Computed values

Compound & Space group & System & Method & Remark & Result \\
\hline
interstitial C defect in the near-interface region of a SiO2/4H-SiC(11-20) stack & - & 1.3 Å into the amorphous SiO2 from interface 2, bonded to 1 C + 1 H + 1 O + 1 Si at charge +2, bonded to 1 O + 2 Si at charge -2 & HSE06 & one site in one model; one charge is only metastable; includes a wider rearrangement of the stack; the defect moves or rebonds away from this site; this method missed its lab check; includes rebonding & Franck–Condon level for -1 → 0 above the valence band top of 4H-SiC 1.42 eV; ionic relaxation energy in charge state 0 after a vertical transition from charge state -1 3.04 eV; configuration coordinate displacement ΔQ for the 0/-1 transition 13.5 amu^½ Å \\
layered hexagonal Al0.75Sc0.25N (flatness imposed) with an As content of 2.08% on the anion sublattice & - & fully relaxed, single Al36Sc12N47As SQS & r²SCAN+rVV10 & - & effective coordination number of As 5.0; average bond length of As 2.309 Å \\
a-InZnO (In:Zn = 1:2) & - & Zn atom (neighbours O at 1.95, 1.99 and 2.07 Å; H at 1.62 Å; nearest metal Zn at 2.95 Å; 1.62 Å from the defect) at an O vacancy holding two H (charge 0; as two H on metals; the missing O was bonded to 2 In and 2 Zn; nearest metals Zn at 1.9 Å, In at 2.4 Å, Zn at 2.6 Å, In at 2.8 Å and Zn at 3.0 Å) & HSE06 on r²SCAN geometries & such values missed their lab check; a learned potential made the glass & zinc-67 quadrupolar coupling C_Q 18.9 MHz; quadrupolar asymmetry parameter η_Q 0.71 \\
As2Se3 in non-crystalline form & - & reaction As-Se + HF → As-F + H-Se of one molecule with one As-Se bond, single typical site: bond length 2.4 Å, As under attack with 3 Se neighbors, departing Se with 2 As neighbors and a bond angle of 100° & transition-state theory on r²SCAN+rVV10 & not checked against measurements; a learned potential made the glass; the highest of 2 saddles; no tunnelling or back reaction & base-10 logarithm of the ZPE-inclusive rate prefactor in s⁻¹ at 900 °C 12.2 \\
aminated monoclinic HfO2(001) (bridging NH2: 3.8 nm⁻², bridging OH: 3.8 nm⁻²) & - & O atom (bonded to H and C, and to Hf of the surface; accepting an H bond from N, donating an H bond to O) of intact adsorbed EtOH, coverage = 0.95/nm2 & HSE06 ΔSCF on r²SCAN+rVV10 geometries & not checked against measurements; the surface is metastable, as it has a lower form & O 1s CLS vs. O bonded to H and C in gas-phase ethanol -0.81 eV \\
ZrSiO4 (zirconium silicate) & I41/amd & interstitial Ru, under the most favourable growth conditions for the dopant, Δμ_Ru = 0 eV relative to the elemental phase & r²SCAN with HSE06 band edges & a lower state may be missing; not checked against measurements & energy of formation for net charge +2 with the electron chemical potential at the VBM -1.62 eV; energy of formation for net charge +1 with the electron chemical potential at the VBM 2.34 eV; energy of formation for net charge 0 with the electron chemical potential at the VBM 6.41 eV; energy of formation for net charge -1 with the electron chemical potential at the VBM 11.51 eV; energy of formation for net charge -2 with the electron chemical potential at the VBM 16.29 eV; energy of formation for net charge -3 with the electron chemical potential at the VBM 22.84 eV \\
nitrogen vacancy near the Al2O3/Al0.25Ga0.75N(0001) interface & - & 1.5 Å from the Al2O3/Ga-face Al0.25Ga0.75N(0001) interface (interface 1), on the Al0.25Ga0.75N side & TASK & one site in one model; one charge is only metastable; the defect moves or rebonds away from this site; the same calculation in HSE06 missed its lab check & E(+1/0) − E_V, with E_V of Al0.25Ga0.75N 3.84 eV \\
single Ir adatom on clean Si(100)-p(2×2) with buckled dimers & - & with any surface reaction taken into account & GGA-PBEsol & the same calculation in r2SCAN+rVV10 missed its lab check; another search's cluster is lower in this method; it reacts with the surface, and a lower structure may well be missing & E_b = E_slab + E_atom − E_slab+atom 8.05 eV \\
the reaction HF* → F* + H* on Al/Ir-terminated IrAl(110) precovered with 11.7 F per nm² & - & 1.02 nm² cell & optB88-vdW//rev-vdW-DF2 & the same calculation in rev-vdW-DF2 missed its lab check on clean surfaces' barriers; the surface itself rearranges; the layer rearranges into a lower form than its reference; the layer has a lower arrangement that the search missed; counts from the reactant's rearranged layer; the top may be too high, as its layer is in a higher form than the reactant's; may include a further rebuilding of the surface & activation energy (E_a) relative to the adsorbed reactant state 0.75 eV \\
polar orthorhombic Hf0.5Zr0.5O2 (space group 29) with cation-site La at 12.5% and compensating O vacancies on 3.12% of the O sublattice & - & coherent with the (001) plane of the polar phase at -2% biaxial strain, in its own most stable orientation, one SQS supercell (Hf14Zr14La4O62) & r²SCAN & not checked against measurements & energy relative to the monoclinic film -20.6 meV per formula unit \\
monoclinic zirconia & P21/c & Al-for-Zr substitution paired with a N-for-O substitution, charge -1, spin 1/2, on the O site with 3 Zr at a mean 2.09 Å, about C1 symmetry, nucleus: O with 1 Al at 1.86 Å and 2 Zr at 2.02 to 2.14 Å, 2.76 Å from the atom with the most spin & PBEsol on HSE06 geometries & this charge is never the stable one & isotropic hyperfine parameter a for ¹⁷O -4.97 MHz; anisotropic ¹⁷O hyperfine coupling constant b (A∥ = a + 2b) -3.60 MHz; ¹⁷O quadrupole coupling constant -0.71 MHz; atomic spin population (Voronoi partitioning) 0.022 electrons \\
the reaction Rh(acac)(cod)* → Rh(cod)* + acac* on Rh(211) precovered with 7.9 O per nm² & - & 1.78 nm² cell, acac: acetylacetonate, cod: 1,5-cyclooctadiene & optB88-vdW//rev-vdW-DF2 & the same calculation in rev-vdW-DF2 missed its lab check on clean surfaces' barriers; the clean surface was searched harder than the layer; only an estimate, as no saddle converged; it binds differently on the clean surface & transition-state destabilization relative to the clean surface, both energies referenced to the gas (positive = less stable) 1.73 eV \\
gas-phase conversion of Nb(CH3)3Cl2 to Nb(SiH3)(CH3)2Cl2 via silylation by Si2H6 with release of SiH3CH3 & - & - & transition-state theory with Eckart tunneling on ωB97M-V//ωB97X-D3(BJ) & not checked against measurements & high-pressure-limit log₁₀(reaction efficiency per collision) at 100 °C -25.7; high-pressure-limit log₁₀(reaction efficiency per collision) at 200 °C -21.7; high-pressure-limit log₁₀(reaction efficiency per collision) at 300 °C -19.1; high-pressure-limit log₁₀(reaction efficiency per collision) at 400 °C -17.3 \\
CoCp2 adsorbed on bare bixbyite In2O3(111) & - & coverage 0.56 per nm², intact & r²SCAN+rVV10 & a self-trapped state could be lower; the gap nearly closes, so it's sensitive to the cell and method & dispersion component of the adsorption energy from the nonlocal correlation functional -0.42 eV \\
wurtzite cadmium sulfide & - & Rh-for-Cd substitution & DD-RSH-CAM & - & shortest Rh–S bond length, q = -1 2.45 Å; off-center distance of the Rh dopant, charge state -1 0.23 Å \\
amorphous oxide with a metal composition of In:Ga:Zn = 2:3:1 & - & O atom (neighbours Ga at 1.88 Å (which has 5 O), Zn at 1.97 Å (4 O), Zn at 2.01 Å (4 O), Ga at 2.06 Å (5 O)), defect-free, melt-quenched sample 5, broadened by 1 eV, energy scale aligned to the experimental peak of ZnO & r²SCAN with a full core hole & not checked against measurements; a learned potential made the glass & oxygen K-edge photoabsorption cross section at peak 1 of 4 1.36 Mb; σ_abs at O K-edge peak 2 of 4 0.90 Mb; oxygen K-edge X-ray absorption cross section at peak 3 of 4 0.64 Mb; O K-edge XAS peak cross-section (peak 4 of 4) 0.46 Mb \\
fluorinated monoclinic HfO2(-111), with 18.3 F per nm² & - & reaction Hf* + 4 F* + 2 CH3SH(g) → Hf vacancy + HfF2(SCH3)2(g) + 2 HF(g) at a top Hf atom (originally bonded to 6 F; already out on the surface, 6.3 Å from its lattice site), in a rebuilt form of the surface, 1.31 nm² cell & r²SCAN+rVV10 & this method missed its lab check on which materials etch; the surface has many rebuilt forms, and lower ones may exist; the surface is metastable, as it has a lower form & energy of the overall reaction per atom removed 4.43 eV \\
SrTiO3 (perovskite, 4 f.u. cell, 1 La in place of Sr, 1 Al in place of Ti) & - & minimum-energy configuration among those tried, (001) film, biaxial strain ε_∥ = +2%, SG P1, a_pc ≤ b_pc & r²SCAN+rVV10 & this method missed its lab check; functionals disagree on how polar it is; for one orientation of the dopants; the cell is polar, so this may be a frozen ferroelectric's response; r2SCAN+rVV10 missed a lab check of how strain shifts anatase's soft mode; omits the quantum motion that keeps real SrTiO3 non-polar & soft-mode fraction of the ionic dielectric tensor component ε_ion,cc 0.20 \\
a-InGaO (In:Ga = 3:1) & - & O atom (bonded to 2 In and 1 Ga; 2.84 Å from the defect) at an O vacancy (charge 0; the missing O was bonded to 2 In and 2 Ga; nearest metals Ga at 1.7 Å, In at 2.3 Å, Ga at 2.4 Å, In at 2.5 Å and Ga at 3.5 Å) & LAK on r²SCAN geometries & such values missed their lab check; a learned potential made the glass; the structure isn't a minimum in HSE06; it may ionize in a larger cell & ¹⁷O quadrupole coupling constant (C_Q) 5.21 MHz \\
HfO2/SiO2 dielectric stack on the (001) surface of Si0.75Ge0.25 constrained in plane to the Si lattice constant & - & Si atom (bonded to 1 H at 1.49 Å, 2 O at 1.63 Å and 1 Ge at 2.46 Å; bonded to the added H; 0.5 Å into the amorphous SiO2 from the Si0.75Ge0.25/SiO2 interface at the channel's upper face) at interstitial H (charge 0; spin moment 1 μB; 1.4 Å into the amorphous SiO2 from the Si0.75Ge0.25/SiO2 interface at the channel's upper face) in a stack & PBEsol ΔSCF on HSE06 geometries & atoms' shifts narrowly missed their lab check; one small model of the interface; the alloy is an ordered stand-in; the mean of any spin-split line; the frozen core made Si's shifts 12% too large in test molecules & XPS binding-energy shift of Si 2p from the same atom's defect-free value 0.05 eV \\
(101) surface of α-cristobalite SiO2 with 4.9 Q³ silanols/nm² & - & band of the Hf-N stretch of N bonded to two C and Hf (mixed with the rock of CH3 bonded to C; one mode per cell) at the reacting site before the step O-Hf(NEtMe)(OH)2* + H2O → O-Hf(OH)3* + HNEtMe (earlier: Hf(NEtMe)4 binds at O-H and loses NEtMe as HNEtMe, then H2O replaces the grafted group's NEtMe with OH, releasing HNEtMe (twice)), cell covering 1.6 square nanometres & rev-vdW-DF2 & not checked against measurements; less sure, as it couples to atoms that were held & out-of-plane IR intensity per cell 9.8 km/mol \\
amorphous In-Zn oxide (In:Zn = 1:5) & - & Zn atom (neighbours O at 1.93, 1.94, 1.97 and 2.09 Å; nearest metal Zn at 2.97 Å; 2.36 Å from the defect) at interstitial H (charge +1; as a hydroxyl; nearest metals Zn at 2.4 Å, Zn at 2.6 Å, Zn at 2.6 Å, Zn at 2.8 Å and Zn at 2.9 Å) & HSE06 on r²SCAN geometries & such values missed their lab check; a learned potential made the glass; includes a lasting rearrangement of the glass & zinc-67 quadrupolar coupling C_Q 20.4 MHz; quadrupolar asymmetry parameter η_Q 0.22 \\
(100) surface of molybdenum, initially bare, with 1.3 fluorine atoms added per square nanometer & - & recoil ejection of F from the surface, one trajectory with 5.767 eV imparted along the outward normal to the topmost atom, F, held to the surface by 2 F-Mo bonds, 0.79 nm² surface cell at 0 K & r²SCAN molecular dynamics & the fragment may still share charge with the slab where its flight was stopped & attractive force drawing F back to the surface after 7.25 fs 2.68 eV/Å; attractive force drawing F back to the surface after 15.54 fs 2.37 eV/Å; attractive force drawing F back to the surface after 23.63 fs 1.71 eV/Å; attractive force drawing F back to the surface after 35.03 fs 1.03 eV/Å; attractive force drawing F back to the surface after 48.22 fs 0.43 eV/Å \\
cadmoselite (cadmium selenide) & - & Pt-for-Cd substitution & DD-RSH-CAM & - & zero-phonon line energy E_ZPL for capture of an electron by the defect with charge +1 1.39 eV; lattice reorganization energy λ (e⁻ capture, initial q = +1) 0.34 eV; mean phonon energy of the q → q − 1 electron-capture transition with q = +1 18 meV; Huang–Rhys factor (lower bound) for electron capture in the +1 charge state 18.8; classical CC-diagram barrier to nonradiative electron trapping by a defect of charge +1 0.82 eV; PL peak position for radiative electron capture by the +1 charge state 1.05 eV \\
gaseous Co(CO)(NO) & - & name: carbonyl(nitrosyl)cobalt & binary-encounter-Bethe (BEB) theory on G0W0 levels//ωB97X-D3(BJ) & not checked against measurements; spin-contaminated & maximum total EI cross section 10.6 Å²; electron energy E_max at peak ionization cross section 101 eV \\
GaSb (F-43m) with 6.25% of the Ga atoms replaced by Si (1.1×10²¹ cm⁻³) & - & periodically arranged neutral impurities, cell dimensions from r2SCAN+rVV10 for the undoped crystal, no spin-orbit interaction & TASK on r²SCAN geometries & not checked against measurements & Ω_cell × rms electron–dopant matrix element M_kk′ for k and k′ 1.03 Å⁻¹ apart at 0.17 eV from the band edge 43 eV Å³ \\
the product complex of the gas-phase silylation Al(CH3)2Cl + Si2Cl6 → Al(SiCl3)(CH3)Cl + SiCl3CH3 & - & singlet & PBE0-D3(BJ)//ωB97X-D3(BJ) & not checked against measurements & ΔH_298 with respect to the isolated reactants -70.6 kJ/mol \\
Ga3AlP4 & P-43m & vanadium (V, which isn't a vacancy) on Ga's site, an ordered alloy & DD-RSH-CAM & this method missed its lab check on levels & photoluminescence linewidth at 300 K for recombination of a valence-band hole with the defect in charge state -1 0.27 eV \\
reaction SiH3N(CH3)2* → SiH2N(CH3)2* + H* on Si-terminated MnP-type RhSi(011) (axes b < a < c) precovered with 3.8 PF3 per nm² & - & 1.58 nm² of surface per periodic cell & r²SCAN+rVV10//rev-vdW-DF2 & the same calculation in rev-vdW-DF2 missed its lab check on clean surfaces' barriers; the layer rearranges into a higher form than its reference, and a lower one may exist & E_a,app (from the gas-phase reactant) -1.05 eV; transition-state destabilization relative to the clean surface, both energies referenced to the gas (positive = less stable) 0.86 eV \\
aqueous hydrolysis of the silicon–nitrogen bond by H2O in silicon nitride modeled as the SiF3-NHSiH3 cluster & - & neat H₂O, associative path, 2 added explicit H₂O & ωB97M-V/C-PCM//B3LYP-D4 & this method missed its lab check & ΔG(separated reactants → adduct IM3) at 25 °C 27.1 kJ/mol; TS4 Gibbs energy ΔG referenced to the separate reactants at 25 °C (transfer of hydrogen) 30.7 kJ/mol; G(INT4, adduct) − G(separated reactants) at 25 °C -19.1 kJ/mol; Gibbs free energy of the product complex relative to the separated reactants at 25 °C -47.4 kJ/mol \\
Ir(CH2CHCH2)3(a) → Ir(CH2CHCH2)2(a) + CH2CHCH2(a) on Ir(111) precovered with 3.7 × 10¹⁴ NH/cm² & - & 1.61 nm² of surface per periodic cell & optB88-vdW//rev-vdW-DF2 & the same calculation in rev-vdW-DF2 missed its lab check on clean surfaces' barriers; the layer rearranges into a lower form than its reference; counts from the reactant's rearranged layer; the top may be too high, as its layer is in a higher form than the reactant's; the search may have missed a lower arrangement of the layer; DFT didn't follow the whole path; the saddle is mainly another motion than the bond's breaking & activation energy (E_a) relative to the adsorbed reactant state 0.83 eV \\
manganese substituted on a Ti site at the CSL interface between C54-type TiSi2(001) and Si-terminated 3C-SiC(111) & - & area per solute 0.59 nm², commensurate at 3:7 surface cells, twist angle of 10.7°, in-plane strains of 1.6% and 1% in SiC, lattice axes labelled a < b < c & RPBE & the same calculation in r2SCAN missed its lab check; an idealized interface, with no sites tried inside the SiC; includes a transfer of charge that parted faces wouldn't have & free-surface minus interface segregation energy per solute atom (Rice-Wang, negative = embrittling), with the solute on the SiC fracture surface 1.17 eV \\